According to r2SCAN, an O atom (bonded to 2 In, 1 Ga and 1 Zn at 1.99 to 2.34 Å) in amorphous InGaZnO4 (cooled at 3 K/ps) (defect-free, quenched sample 4) (remark: such values missed their lab check; a learned potential made the glass) has a ¹⁷O quadrupole coupling constant (C_Q) of 4.99 MHz and a quadrupole asymmetry parameter η of 0.78.
According to transition-state theory on HSE06-D3(BJ)//r2SCAN+rVV10, tricarbonyl(cycloheptatriene)molybdenum adsorbed on amorphous SiO2 with 4.1 OH/nm² (supercell area of 1.45 nm²) (remark: not checked against measurements; one patch of a glass that a learned potential made; the slab has a lower form) has an Arrhenius activation energy of molecular desorption at 250 °C of 1.16 eV, a log10 of the rate coefficient for molecular desorption in s⁻¹ at 150 °C of 5.3, a log10 of the rate coefficient for molecular desorption in s⁻¹ at 250 °C of 8.0, a log10 of the rate coefficient for molecular desorption in s⁻¹ at 350 °C of 9.8 and a log10 of the rate coefficient for molecular desorption in s⁻¹ at 450 °C of 11.1.
At the r2SCAN on r2SCAN+rVV10 geometries level, a vacuum-separated HfO2 (001) slab containing 6 cation layers and constructed from the monoclinic structure (space group P21/c) (with 2 NH in place of 2 O per face in a 26 Å² surface unit cell) (remark: not checked against measurements) shows a γ_surf (mean of both faces, relative to the crystal and free NH3 and H2O at 0 K) of 3.05 J/m², an energy above the monoclinic bulk (space group P21/c), with NH3 and H2O referenced to the free molecules at 0 K of 837.6 meV per cation and a total-energy change per substitution of NH for O on the bare film, with uptake of NH3 and release of H2O (negative when energetically favoured) of 1.059 eV.